PBEsol run on orthorhombic Cu2 O5 Sr3 (space group Immm) (remark: without LO-TO splitting) finished: ω_max(Γ) = 522 1/cm
HSE06 run on tetragonal Ag1 Ga1 Mg2 Se4 (space group I-42m) finished: lattice constant a = 6.019 Å, c lattice constant = 11.38 Å, ρ_calc = 4.368 g/cm3, nearest-neighbor distance averaged over all atoms = 2.490 Å, average distance between Mg and its 4 nearest neighbours = 2.575 Å
rVV10 run on WVS3Se (space group Imm2), neutral Se-on-W antisite, 24-atom cell, from the pure elements finished: defect formation energy = 5.65 eV
r²SCAN run on tetragonal Cr1 Ge1 O4 (space group I4_1md) finished: speed of sound (shear waves, polycrystal) = 4.992 km s⁻¹, elastic-constant Debye temperature T_D = 785.0 K
r²SCAN run on tetragonal Ge1 Ni3 Rh4 (space group I4/mmm) finished: average DOS within approximately ±0.2 eV of the Fermi level = 1.047 states/eV per atom, electron spin polarization in an energy window around E_F = -39.65 %, largest local magnetic moment (spin contribution) = 1.014 Bohr magnetons
SevenNet-l3i5 (machine-learned potential) run on tetragonal Br1 Cl5 Cs2 Os1 (space group I4mm) finished: bulk modulus = 9 GPa
optPBE-vdW run on trigonal Ba1 In1 O6 Te1 (space group P312), neutral Ba self-interstitial (Ba(i)), 27-atom cell finished: average DOS within approximately ±0.4 eV of the Fermi level = 0.638 states/eV per atom
PBEsol run on tetragonal Bi1 N1 O1 Th2 (space group I-4m2), (100) surface, 6.1 Å film finished: computed band-gap energy = 0.00 eV
SevenNet-0+D3(BJ) (machine-learned potential) run on Hf2VSnS8 (space group P2/m), neutral Hf vacancy, 36-atom cell, from the pure elements (remark: doubtful) finished: defect formation energy = 7.13 eV
PBEsol run on monoclinic ordered Mg0.2Cd0.8Se0.2Te0.8 (space group Cm), neutral interstitial H atom (H(i)), 30-atom cell (remark: doubtful: the moment doesn't fit the electron count, so bands are partly filled on this k-mesh) finished: total magnetic moment per cell = 0.889 Bohr magnetons, largest local magnetic moment (spin contribution) = 0.075 Bohr magnetons
HSE06 run on TaIr4Al5 (space group P4/mmm), Ga substituting for Al (site 2 of 3), 1 in 20 finished: average DOS within approximately ±0.4 eV of the Fermi level = 0.174 states/eV per atom
r²SCAN run on BiAlO3, (001) film, about 10 Å thick (on the ordered crystal's own axes), with La for the outermost Bi finished: conduction band minimum below the vacuum level = 2.19 eV
r²SCAN run on monoclinic Rb2 Te5 (space group C2/m), (001) surface, 15.3 Å film finished: ionization potential = 3.42 eV
PBEsol run on trigonal Pd1 Sc1 Y1 (space group P31m), neutral vacant Sc site (VSc), 27-atom cell finished: average DOS within approximately ±0.4 eV of the Fermi level = 1.086 states/eV per atom
HSE06 run on Ag1 Nb1 Rb2 S4, (010) slab, about 14 Å thick, with Te for the outermost S finished: computed band-gap energy = 2.00 eV
SCAN+rVV10 run on orthorhombic Ir1 Pt1 Si2 Zr2 (space group Pmn2_1), (100) surface, 5.8 Å film finished: workfunction = 4.52 eV
HSE06+D3(BJ) run on orthorhombic Cl2 I1 V1 (space group Amm2), vanadium-site Hf (Hf(V)), 1 in 8 finished: total magnetic moment per cell = 15 Bohr magnetons, largest local magnetic moment (spin contribution) = 2.315 Bohr magnetons
PBEsol+DMFT run on beta-NiMn, Ni-site As (AsNi), 1 in 16 finished: largest persistent d-electron local moment in the paramagnet = 3.509 Bohr magnetons, highest instantaneous on-site magnetic moment of the d electrons = 3.666 Bohr magnetons
rVV10 run on trigonal ordered MoVS3.5Te0.5 (space group P3m1), neutral vacant Mo site (Va(Mo)) (6-fold site), 36-atom cell finished: average DOS within approximately ±0.4 eV of the Fermi level = 0.463 states/eV per atom, electron spin polarization in an energy window around E_F = -20.06 %, total magnetic moment per cell = 5.166 Bohr magnetons, largest local magnetic moment (spin contribution) = 0.839 Bohr magnetons
r²SCAN run on rhombohedral Hf1 Pd4 Sc3 (space group R-3m) finished: atomic volume = 18.0 Å3/atom
PBEsol run on rhombohedral I1 Li2 O6 Y1 (space group R-3), (11-20) surface, 7.7 Å film finished: conduction band minimum below the vacuum level = 5.55 eV
HSE06 run on Mg4Bi3 (space group I-43d), Ag substituting for Mg, 12.5% Ag finished: average DOS within approximately ±0.4 eV of the Fermi level = 0.435 states/eV per atom
PBEsol run on K2NiO2, (110) film, about 11 Å thick, with Fe for the outermost Ni finished: conduction band minimum below the vacuum level = 2.98 eV
PET-OMAD-S (machine-learned potential) run on triclinic Ag1 P1 Rb2 S4 (space group P-1) finished: formation energy from the elements = -0.77 eV/atom
r²SCAN run on orthorhombic Ca3 Zn4 (space group Immm) finished: atomic volume = 24.3 Å3/atom
HSE06 run on tetragonal Ga8 Mg2 Pd1 (space group P4/mmm), neutral Ga self-interstitial (Ga(i)), 33-atom cell, from the pure elements (remark: doubtful: it includes the strain energy of another functional's geometry) finished: defect formation energy = 1.11 eV
PBEsol+D3 run on K2ZnGe2O6 (space group C2221), Hg substituting for Zn, 1 in 4 (remark: doubtful: it includes the strain energy of another functional's geometry) finished: energy of substitution = 2.54 eV
r2SCAN+SOC run on triclinic Mo3 Se4 Ta1 Te4 (space group P1), neutral Te self-interstitial (Te(i)), 24-atom cell (remark: doubtful: the cells may differ in a second way, such as a distortion that only some of them made, so their differences needn't come from the stated change) finished: average DOS within approximately ±0.4 eV of the Fermi level = 0.231 states/eV per atom
HSE06 run on stannite Cu2HgGeS4 (space group I-42m), Hg-site vanadium, 1 in 5 (remark: doubtful: it includes the strain energy of another functional's geometry) finished: energy of substitution = -1.67 eV
MS1 run on Ag3 Pt1, (11-20) slab, about 8 Å thick ({110} on the underlying cubic axes), with Au for the outermost Ag (remark: doubtful) finished: average DOS within approximately ±0.2 eV of the Fermi level = 0.408 states/eV per atom
PET-OMAD-S (machine-learned potential) run on trigonal S2 Ta1 Te2 Zr1 (space group P3m1), neutral Ta-on-Zr antisite defect (TaZr), 24-atom cell, from the pure elements (remark: doubtful: it includes the strain energy of another functional's geometry) finished: defect formation energy = 1.70 eV
PBEsol run on La4PdPS2 (space group P2/m) finished: formation energy from the elements = -1.64 eV/atom